Simulation summary

[r²SCAN] chalcopyrite ZnSnAs₂, Ta(Zn), 10% Ta substitution: lattice parameter a = 5.893 angstrom, cell parameter along the c axis = 11.79 angstrom, ⟨d_NN⟩ (dopant site, 4-fold coordination) = 2.492 angstrom, volume change per atom = 1.192 %
[r²SCAN] Y5Ir2 (P-1), Ru substituting for Ir, 1 in 8: lattice parameter a = 6.528 angstrom, b-axis lattice constant = 7.216 angstrom, cell parameter along the c axis = 8.546 angstrom, ⟨d_NN⟩ (dopant site, 8-fold coordination) = 2.949 angstrom, volume change per atom = -0.160 %
[r²SCAN] SrYCuSe₃ (Cmcm), Pd(Cu), 25% Pd substitution: lattice parameter a = 4.068 angstrom, b-axis lattice constant = 13.67 angstrom, cell parameter along the c axis = 10.60 angstrom, ⟨d_NN⟩ (dopant site, 4-fold coordination) = 2.583 angstrom, volume change per atom = 0.215 %
[HSE06+D3] SnSiS₂Se₂ (P1): lattice parameter a = 3.541 angstrom, b-axis lattice constant = 6.185 angstrom, cell parameter along the c axis = 7.097 angstrom, crystallographic density D_x = 4.531 g/cm^3, mean nearest-neighbor separation = 2.417 angstrom, mean interatomic distance between silicon and its 6 nearest neighbouring atoms = 2.416 angstrom
[r²SCAN] Y₅Ge₃O (P6₃/mcm), S(O), 1-in-4 replacement: lattice parameter a = 8.466 angstrom, cell parameter along the c axis = 6.395 angstrom, ⟨d_NN⟩ (dopant site, 6-fold coordination) = 2.699 angstrom, volume change per atom = 2.541 %
[PBEsol] GdCoSi₃ (I4mm), Al(Si) (5-fold site), 1-in-15 replacement: lattice parameter a = 4.039 angstrom, cell parameter along the c axis = 9.494 angstrom, ⟨d_NN⟩ at the dopant site = 2.287 angstrom, volume change per atom = 0.814 %
[r²SCAN] GaAlP2 (P3m1): lattice parameter a = 3.854 angstrom, cell parameter along the c axis = 25.39 angstrom
[PBEsol] CrPt2Ni (I-4m2), Fe substituting for Ni, 1 in 8: lattice parameter a = 3.716 angstrom, cell parameter along the c axis = 7.672 angstrom, ⟨d_NN⟩ (dopant site, 12-fold coordination) = 2.660 angstrom, volume change per atom = 0.298 %
[r²SCAN] MgCdSSe (Pm), As(S) (next to 3 Cd and 1 Mg), 1-in-8 replacement: lattice parameter a = 5.927 angstrom, b-axis lattice constant = 4.183 angstrom, cell parameter along the c axis = 8.362 angstrom, ⟨d_NN⟩ (dopant site, 4-fold coordination) = 2.584 angstrom, volume change per atom = 0.928 %
[r2SCAN+rVV10] TaW₃SSe₇ (Pm): lattice parameter a = 5.761 angstrom, b-axis lattice constant = 3.325 angstrom, cell parameter along the c axis = 12.95 angstrom
[PBEsol] CaZrFe₄Si₄ (P4/mmm), Zn(Si) (5-fold site), 1-in-16 replacement: lattice parameter a = 3.818 angstrom, cell parameter along the c axis = 9.714 angstrom, ⟨d_NN⟩ (dopant site, 5-fold coordination) = 2.336 angstrom, volume change per atom = 0.434 %
[r²SCAN] MgCd₄S₂Se₃ (Cm), Zn(Cd) (site 2 of 4), 1-in-12 replacement: lattice parameter a = 7.284 angstrom, b-axis lattice constant = 4.205 angstrom, cell parameter along the c axis = 17.43 angstrom, ⟨d_NN⟩ (dopant site, 4-fold coordination) = 2.414 angstrom, volume change per atom = -1.674 %
[r²SCAN] MnB (I41/amd), V substituting for Mn, 1 in 16: lattice parameter a = 2.961 angstrom, cell parameter along the c axis = 15.38 angstrom, ⟨d_NN⟩ (dopant site, 7-fold coordination) = 2.213 angstrom, volume change per atom = 0.376 %
[r²SCAN] Ti₃NbN₄ (Pm-3m), substitutional vanadium impurity at the niobium site, 1-in-4 replacement: lattice parameter a = 4.264 angstrom, ⟨d_NN⟩ (dopant site, 6-fold coordination) = 2.090 angstrom, volume change per atom = -1.467 %
[PBEsol] CrTi₃C₃N (Cm): lattice parameter a = 5.175 angstrom, b-axis lattice constant = 3.014 angstrom, cell parameter along the c axis = 9.822 angstrom
[r²SCAN] AgCo3IrAl3 (P4mm): lattice parameter a = 3.081 angstrom, cell parameter along the c axis = 11.39 angstrom, crystallographic density D_x = 8.569 g/cm^3, mean nearest-neighbor separation = 2.538 angstrom, mean interatomic distance between iridium and its 10 nearest neighbouring atoms = 2.585 angstrom